Computed values

crystal, space group, theory, avg. distance from Au to its 12 NNs [angstrom]
Cu3Au5, Amm2, DFT (r2SCAN), 2.805
orthorhombic Ni₅Cu₂Au₂, "Immm, No. 71", DFT (PBEsol), 2.612